Crystal & Symmetry & Case & Functional & Remark & Highest-frequency Γ mode without LO–TO splitting [cm-1] \\
\hline
PtCuSn6 & R-3 & - & r2SCAN & without LO-TO splitting & 190 \\
Ca2Pd6B & Fm-3m & - & PET-MAD-S 1.6 (machine-learned potential) & without LO-TO splitting & 507 \\
Cu$_2$TeSe$_6$ & P$\bar{3}$1m & - & r2SCAN & without LO-TO splitting & 182 \\
Fe-Ni-Sn compound FeNiSn & F$\bar{4}$3m & - & PET-OMat-S (machine-learned potential) & without LO-TO splitting & 231 \\
AlBN$_2$ & R3m & constrained to the GaBN$_2$ lattice & PET-OMAD-S (machine-learned potential) & without LO-TO splitting & 967 \\
AlB2-type CrB$_2$ & - & - & MACE-MPA-0 (machine-learned potential) & without LO-TO splitting & 917 \\
barium nickel germanide BaNiGe$_3$ & I4mm & - & SevenNet-l3i5 (machine-learned potential) & without LO-TO splitting & 195 \\
titanium vanadium chromium nitride TiVCrN$_3$ & P3m1 & - & MACE-MPA-0 (machine-learned potential) & without LO-TO splitting & 508 \\
Ba-Ni compound BaNi$_3$ & R$\bar{3}$m & - & PBEsol & without LO-TO splitting & 272 \\
Nb-Au compound NbAu$_3$ & Pmmn & - & SevenNet-0 (machine-learned potential) & without LO-TO splitting & 159 \\
Hf$_2$MnIr$_2$NiAl$_2$ & P$\bar{4}$m2 & - & HSE06 & without LO-TO splitting & 333 \\
HfSHCl & R3m & - & rev-vdW-DF2 & without LO-TO splitting & 1378 \\
chromium iron boride CrFeB$_4$ & P6/mmm & - & PBEsol & without LO-TO splitting & 917 \\
Mn-Pd compound MnPd$_8$ & I4/mmm & - & PET-OMat-S (machine-learned potential) & without LO-TO splitting & 192 \\
ordered Hf$_{0.5}$Zr$_{0.5}$ & P$\bar{6}$m2 & +3% biaxial strain in (0001), no Poisson relaxation & PBEsol & without LO-TO splitting & 121 \\
SnSb$_4$Se$_7$ & P$\bar{3}$m1 & - & rev-vdW-DF2 & without LO-TO splitting & 197 \\
niobium tungsten titanium carbide Nb$_2$W$_3$TiC$_6$ & P4mm & - & PET-OMat-S (machine-learned potential) & without LO-TO splitting & 686 \\
B$_7$N$_5$P$_2$ & R3m & - & SevenNet-0 (machine-learned potential) & without LO-TO splitting & 1194 \\
Fe-Ni-Zn-Sn compound FeNi$_4$Zn$_2$Sn & P4/mmm & - & LDA & not the ground state; without LO-TO splitting & 271 \\
lead cadmium tin telluride PbCdSnTe$_3$ & P3m1 & - & PET-OMat-S (machine-learned potential) & without LO-TO splitting & 125 \\
ordered CoGa$_{0.75}$Al$_{0.25}$ & R$\bar{3}$m & - & MACE-MPA-0 (machine-learned potential) & without LO-TO splitting & 308 \\
ordered K$_{0.25}$Rb$_{0.75}$I & Cmmm & - & SevenNet-0 (machine-learned potential) & without LO-TO splitting & 88 \\
cesium mercury phosphide Cs$_4$HgP$_2$ & R$\bar{3}$m & - & vdW-DF-cx & without LO-TO splitting & 356 \\
BeMg3TeS3 & Amm2 & - & PET-OMAD-S+D3(BJ) (machine-learned potential) & without LO-TO splitting & 514 \\